1. ZnPd2Pt2 (space group Immm): PET-OMat-S (machine-learned potential) modulus of rigidity (Hill average) 48.39 GPa, E_VRH 133.2 GPa, Poisson's ratio (Hill) 0.377, longitudinal acoustic velocity (polycrystalline average) 4.086 km/s, polycrystalline shear wave velocity 1.817 km/s, Debye temperature ΘD from the average sound velocity 246.7 K
2. IrTa (space group I4_1/amd): r²SCAN room-temperature resistivity 27.1 μΩ-cm
3. Al2GaInN4 (space group C2/m), at a pressure of 8 GPa: PBEsol (remark: without LO-TO splitting) highest optical phonon frequency at Γ 709 cm-1
4. AlPd3 (space group Pm-3m), keeping the Pd3In lattice: HSE06 lowest optical phonon frequency at Γ (imaginary shown as negative) 70.82 cm-1
5. Ca6ZrSe8 (space group Fm-3m): PBEsol direction-averaged hole mass mh (harmonic mean) 0.462 m0, modulus of rigidity (Hill average) 29.97 GPa, E_VRH 73.76 GPa, elastic constant C11 101.5 GPa, elastic constant C12 17.73 GPa
6. PdCoTi4 (space group P4/mmm): PBEsol+DMFT largest long-lived d-shell local moment in the paramagnetic state 0.338 μ_B, largest instantaneous d-shell moment m_inst 1.668 μ_B, quasiparticle mass enhancement factor m*/mb 1.331
7. SrCaAuSb (space group F-43m): GW (G0W0@HSE06) calculated E_gap 0.75 eV
8. HgPSeS2 (space group C2/m): r2SCAN+D3(BJ) electron effective mass m* 0.21 m0
9. Cd3BeS2Se2 (space group R3m): PBEsol lowest optical phonon frequency at Γ (imaginary shown as negative) 27.96 cm-1
10. BaGeO (space group R-3m): LDA average DOS within approximately ±0.2 eV of the Fermi level 0.366 states/eV per atom
11. Ti4TaWAl6 (space group C2/m): r²SCAN cell volume per atom 15.9 A^3/atom
12. FeIr3 (space group P4/mmm), +2.4% biaxial strain in the (110) plane: PBEsol average DOS within approximately ±0.4 eV of the Fermi level 1.116 states/eV per atom, highest Gamma-point phonon wavenumber of the calculated cell 215.7 cm-1, largest single-site spin moment (m_max) 2.522 μ_B, energy relative to the unstrained structure 31.08 meV atom⁻¹, mean in-plane stress σ∥ (positive = tensile) 14.68 GPa
13. HgPdS2 (space group P3m1): r²SCAN (remark: doubtful: it relaxed to a cell whose proportions differ from the given one's by over 8%) cell volume per atom 22.4 A^3/atom
14. CuC2N3 (space group Cmcm): rVV10 formation enthalpy 0.24 eV per atom
15. La2MgSiO6 (space group I4/m), +2.4% (001) biaxial strain: PBEsol static dielectric constant κ 31.3
16. CuCdAlS3 (space group Cm): optB88-vdW+U cell volume per atom 20.9 A^3/atom
17. ordered Al0.5In0.5Sc (space group Pmmm): PBEsol bulk elastic modulus 78 GPa
18. GaCdAsS (space group R3m), +1% (0001) biaxial strain: PET-OMAD-S+D3(BJ) (machine-learned potential) cell volume per atom 23.2 A^3/atom
19. wurtzite-stannite Cu2MgSiS4, +1% (001) biaxial strain: PBEsol (remark: without LO-TO splitting) highest optical phonon frequency at Γ 503 cm-1
20. PdPtRhTa (space group I-4m2): LDA formation enthalpy -0.61 eV per atom
21. Ta2Si3C4Ge (space group I-4m2), -4.5% (110) biaxial strain: HSE06 calculated E_gap 0.00 eV
22. Ag2BaSeTe (space group P3m1): PET-OMAD-S (machine-learned potential) (remark: doubtful: the cell is unstable against strain in DFT) elastic constant C11 72.39 GPa, elastic constant C12 35.04 GPa, elastic constant C13 32.67 GPa, elastic constant C33 72.02 GPa, elastic constant C44 -7.95 GPa
23. Pt2SnMoSe8 (space group P2/m): optB88-vdW formation enthalpy -0.30 eV per atom
24. Sr4SbBr5 (space group C2/m): r²SCAN electron effective mass m* 0.47 m0
25. AgLiO2 (space group C2/m): HSE06 cell volume per atom 10.9 A^3/atom
26. NaGeP (space group R3m): r²SCAN direction-averaged hole mass mh (harmonic mean) 0.449 m0
27. Ni4AuSn3 (space group P4/mmm): SevenNet-l3i5 (machine-learned potential) lowest optical phonon frequency at Γ (imaginary shown as negative) -50.39 cm-1
28. Sn2FeNi9 (space group Immm): PBEsol formation enthalpy -0.13 eV per atom
29. Sr2SiO4 (space group Fddd): HSE06 modulus of rigidity (Hill average) 33.71 GPa, E_VRH 89.91 GPa, highest Gamma-point phonon wavenumber of the calculated cell 907.1 cm-1, Poisson's ratio (Hill) 0.334, longitudinal acoustic velocity (polycrystalline average) 5.675 km/s, polycrystalline shear wave velocity 2.836 km/s
30. wolframite-type MoNiO4 (space group P2/c), under uniaxial strain of +1.2% in the [100] direction: HSE06 (remark: not the ground state) lowest optical phonon frequency at Γ (imaginary shown as negative) 99.50 cm-1
31. Sn2Au (space group R-3m): MACE-MPA-0 (machine-learned potential) (remark: doubtful; without LO-TO splitting) highest optical phonon frequency at Γ 99 cm-1
32. Nb3W (space group Pm-3n): HISS cell volume per atom 17.6 A^3/atom